Computed values

Compound  Space group  Case  Theory  Result
Zr$_2$PbO$_2$  I4/mmm  neutral Pb vacancy (VPb), 25-atom cell  v2-sregTM  DOS within ~0.4 eV of E$_F$ 0.480 states/eV per atom
Zr8Al4CN3  P-3m1  Si substituting for Al (site 2 of 2), 1 in 12  rev-vdW-DF2  DOS within ~0.4 eV of E$_F$ 0.377 states/eV per atom
MgZr$_3$  Pmmn  neutral Mg self-interstitial (Mg$_{i}$), 32-atom cell  HISS  DOS within ~0.4 eV of E$_F$ 0.674 states/eV per atom
Fe$_{13}$Ge$_3$  Pm-3m  Bi substitutional on Ge (BiGe), 1 in 6  DFT (PBEsol)  DOS within ~0.4 eV of E$_F$ 0.936 states/eV per atom; degree of spin polarisation around E$_F$ -7.68 %; max. atomic spin moment m$_s$ 2.529 μ_B
NbMn$_2$ Laves phase  -  neutral Nb vacancy (VNb), 36-atom cell  SCAN  DOS within ~0.4 eV of E$_F$ 1.236 states/eV per atom
Mg$_3$NbFe$_8$  Cm  Pt substitutional on Fe (PtFe) (site 3 of 4), 1 in 24  DFT (PBEsol)  DOS within ~0.4 eV of E$_F$ 0.901 states/eV per atom; degree of spin polarisation around E$_F$ -7.31 %; net μ$_{spin}$ per cell 36.06 μ_B; max. atomic spin moment m$_s$ 1.853 μ_B
Ga$_3$AlN$_3$As  Pm  neutral As self-interstitial (As$_{i}$), 32-atom cell  r2SCAN meta-GGA  DOS within ~0.4 eV of E$_F$ 0.104 states/eV per atom
Ti3AgAl4  P2/m  -  HSE06 hybrid DFT  DOS within ~0.4 eV of E$_F$ 0.510 states/eV per atom; G$_{Hill}$ 45.91 GPa; E$_{VRH}$ 121.6 GPa; ν$_{VRH}$ 0.324
V$_3$Mo$_5$N$_8$  P-3m1  neutral Mo vacancy (Vac$_{Mo}$) (site 2 of 3), 32-atom cell  GAM  DOS within ~0.4 eV of E$_F$ 0.484 states/eV per atom
Ti$_6$N$_5$  C2/m  neutral N self-interstitial (N$_{i}$), 33-atom cell  HSE06 hybrid DFT  DOS within ~0.4 eV of E$_F$ 0.335 states/eV per atom
La$_6$SiP$_2$Se$_3$  C2/m  neutral Si-on-Se antisite (SiSe) (site 1 of 2), 36-atom cell  DFT (PBEsol)  DOS within ~0.4 eV of E$_F$ 0.347 states/eV per atom
Ba$_2$AgZn$_3$Sn$_4$  P-4m2  neutral Sn vacancy (VSn) (site 2 of 3), 30-atom cell  HSE06 hybrid DFT  DOS within ~0.4 eV of E$_F$ 0.258 states/eV per atom
C15 NbCo$_2$  Fd-3m  Si substitutional on Co (SiCo), 1 in 16  HSE06 hybrid DFT  DOS within ~0.4 eV of E$_F$ 0.747 states/eV per atom
hexagonal Mn3Ge  P63/mmc  Sc substituting for Mn, 1 in 18  DFT-LDA  DOS within ~0.4 eV of E$_F$ 1.310 states/eV per atom; degree of spin polarisation around E$_F$ 12.06 %; net μ$_{spin}$ per cell 31.07 μ_B; max. atomic spin moment m$_s$ 1.915 μ_B
Sn$_4$S$_3$Se$_3$Te$_2$  Pm  -  r2SCAN meta-GGA  DOS within ~0.4 eV of E$_F$ 0.182 states/eV per atom
Cu7In  Fm-3m  neutral Cu vacancy (next to 12 Cu), 32-atom cell  HSE06 hybrid DFT  DOS within ~0.4 eV of E$_F$ 0.207 states/eV per atom
Sr8Sb5Te  I-4  neutral Sb vacancy (site 2 of 2), 28-atom cell  GAM  DOS within ~0.4 eV of E$_F$ 0.173 states/eV per atom
PdSnSe$_4$  P2$_1$/c  -  MS-B86bl  DOS within ~0.4 eV of E$_F$ 0.412 states/eV per atom
NbAu$_2$  P6/mmm  Ni substitutional on Au (NiAu), 1 in 18  HSE12s  DOS within ~0.4 eV of E$_F$ 0.264 states/eV per atom
YScCu2Ga2  P-3m1  Zr substituting for Sc, 1 in 6  HISS  DOS within ~0.4 eV of E$_F$ 0.354 states/eV per atom
MgZnGaAl2  I4mm  Hg substituting for Al, 1 in 10  DFT-LDA  DOS within ~0.4 eV of E$_F$ 0.242 states/eV per atom
Pt$_{12}$GaSn$_3$  P4/mmm  neutral Ga-on-Pt antisite (GaPt) (site 3 of 5), 32-atom cell  r2SCAN meta-GGA  DOS within ~0.4 eV of E$_F$ 0.330 states/eV per atom
Rh$_2$In$_2$Sn  P4/mbm  -  BEEF-vdW  DOS within ~0.4 eV of E$_F$ 0.472 states/eV per atom
ditantalum silicide  I4/mcm  Be substitutional on Si (BeSi), 1 in 8  r2SCAN+SOC  DOS within ~0.4 eV of E$_F$ 0.487 states/eV per atom